| crystal | case | functional | remark | bond dissociation energy at 0 K [eV] |
|---|---|---|---|---|
| O atom loss from gaseous AsOF2 to form AsF2 | - | B2GP-PLYP-D3(BJ)//ωB97X-D3(BJ) | not checked against measurements | 3.18 |
| gas-phase dissociation NiCl2(NCMe) → NiCl2 + MeCN | NCMe: acetonitrile | r²SCAN-D4//ωB97X-D3(BJ) | not checked against measurements | 0.94 |
| F atom loss from gaseous SeO2F to form SeO2 | - | PBE0-D3(BJ)//ωB97X-D3(BJ) | not checked against measurements | 1.93 |
| gas-phase dissociation Ta(NtBu)(NH2) → Ta(NtBu) + NH2 | - | ωB97M-V//ωB97X-D3(BJ) | not checked against measurements | 4.07 |
| the gas-phase dissociation ZnEt2(NHMe2) → ZnEt(NHMe2) + C2H5 | - | r²SCAN-D4//ωB97X-D3(BJ) | not checked against measurements | 2.64 |
| gas-phase dissociation TaCl5(thf) → TaCl5 + THF | thf: tetrahydrofuran | r²SCAN-D4//ωB97X-D3(BJ) | not checked against measurements | 1.07 |
| gas-phase dissociation SiMe3(vinyl) → SiMe2(vinyl) + CH3 | - | ωB97M-V//ωB97X-D3(BJ) | not checked against measurements | 3.94 |
| gas-phase dissociation MoMe → Mo + CH3 | - | B2GP-PLYP-D3(BJ)//ωB97X-D3(BJ) | not checked against measurements | 2.10 |